With r²SCAN, we obtain for ZnUO4 (space group P2/c) a theoretical bandgap energy of 1.8 eV.
With r²SCAN, we obtain for B1 La1 N2 (space group R-3c, No. 167) a mass per unit volume of 5.66 g/cc, an energy relative to competing phases of 16 meV atom⁻¹ and an atomisation energy per atom of 6.47 eV/atom.
With r²SCAN, we obtain for Al16 O23 (space group P1, No. 1) a self-trapped hole (STH) binding energy of 1.33 eV and an ε_STH − ε_VBM of 2.62 eV.
Calculations on the (01-14) surface of Pt2Ga3 (space group P-3m1) with r²SCAN yield a work function Φ of 4.6 eV.
With r²SCAN, we obtain for Fe4SnSb3 (space group Amm2) a heat of formation of 0.1 eV/atom.
Calculations on Bi3 La7 O6 S9 (space group Cm, No. 8) with rev-vdW-DF2 yield a heat of formation of -2.3 eV/atom.
Calculations on silver ditungstate (space group Fd-3m, No. 227) with r²SCAN yield a bulk modulus K of 184 GPa.
With r²SCAN+rVV10, we obtain for orthorhombic lanthanum yttrium oxide (space group Pnma, No. 62) a mass per unit volume of 6.05 g/cc, an energy relative to competing phases of 12 meV atom⁻¹ and an atomisation energy per atom of 7.24 eV/atom.
With r²SCAN, we obtain for Al1 Re1 Si1 (space group Cmcm, No. 63) a mean atomic volume of 13 Å3/atom.
Calculations on Hf1 N2 Sr1 (space group P4/nmm, No. 129) with r²SCAN yield a heat of formation of -1.6 eV/atom.
With r²SCAN, we obtain for Ca7 O24 Os4 Y5 (space group P1, No. 1) a heat of formation of -2.8 eV/atom.
With r²SCAN+U, we obtain for TiRuCl6 (space group Fdd2) a bulk modulus K of 27 GPa.